Task: estimate the r2SCAN+U result for CoAl3O6 (R3).
Answer: average volume per atom 8.5 Å3/atom

Q: What does DFT (r2SCAN) give for BiCuBr$_4$ (No. 88)?
A: The density is 5.94 g/cm3, the signed distance to the hull of all other phases (positive above) is 71 meV/atom and the atomization energy per atom is 2.52 eV per atom.

Task: estimate the DFT (r2SCAN) result for AgCuWS4 (I222).
Answer: elastic shear modulus 13 GPa and elastic modulus 33 GPa

Task: estimate the DFT (r2SCAN) result for the (201) face of ε-iron monosilicide.
Answer: γ$_{surf}$ 2.13 J m⁻²

Q: What does r2SCAN+rVV10 give for K$_2$Sn$_2$O$_3$ (No. 155)?
A: The formation enthalpy is -1.63 eV per atom.

Q: What does DFT (r2SCAN) give for the (11$\bar{2}$3) face of Ce$_2$Os$_3$Si (No. 166)?
A: The γ$_{surf}$ is 1.61 J m⁻².

Task: estimate the r2SCAN+U+rVV10 result for Cu3(BO3)2 (P-1).
Answer: average volume per atom 9.9 Å3/atom

Task: estimate the DFT (r2SCAN) result for GaTaO$_4$ (gallium tantalate) (No. 12).
Answer: density 7.01 g/cm3, signed distance to the hull of all other phases (positive above) 11 meV/atom and atomization energy per atom 6.37 eV per atom

Q: What does r2SCAN+rVV10 give for Cs$_3$SeS$_4$ (No. 12)?
A: The formation enthalpy is -0.88 eV per atom.

Task: estimate the DFT (r2SCAN) result for the (001) face of Ta$_5$C$_4$H (No. 87) (remark: on (001), N next to Ta, H to C and Ta).
Answer: r2SCAN NH$_3$(g) dissociative chemisorption barrier 0.32 eV, activation barrier E$_a$ for NH$_3$(ads) dissociation calculated with the r2SCAN functional 1.42 eV and E$_{TS}$ for NH$_3$ dissociation in r2SCAN 0.32 eV

Q: What does DFT (r2SCAN) give for FePd7 (I4/mmm)?
A: The elastic shear modulus is 66 GPa and the elastic modulus is 177 GPa.

Task: estimate the DFT (r2SCAN) result for the (10-14) surface of Sr6PbGeO2 (R32) (remark: on (10−14), N next to Sr, H to O).
Answer: r2SCAN dissociative adsorption energy of NH$_3$ (adjacent fragments) -0.98 eV

Q: What does DFT (r2SCAN) give for Hf$_2$BBi$_2$ (No. 164)?
A: The bulk modulus B is 43 GPa.

Q: What does DFT (r2SCAN) give for a neutral O vacancy defect (VO) in LiY$_2$SbO$_6$ (No. 14) (O-rich)?
A: The formation energy is 4.44 eV.

Task: estimate the DFT (r2SCAN) result for CuTiS$_2$ (No. 160) (remark: the magnetic order is undecided).
Answer: max. atomic moment 0.16 Bohr magnetons, μ$_{0M}$ 0.04 T, unsigned degree of spin polarisation at E$_F$ 20 % and ferromagnetic stabilization energy relative to the lowest competing magnetic order -1 meV per magnetic atom

Q: What does DFT (r2SCAN) give for Mg$_{15}$Pt$_{16}$ (No. 123) (no spin)?
A: The formation enthalpy is -0.85 eV per atom.